Computed values

DFT-HSE06 predicts that the lutetium copper oxide LuCuO$_{3}$ (space group Pnma, No. 62) has a formation energy of -2.0 eV per atom.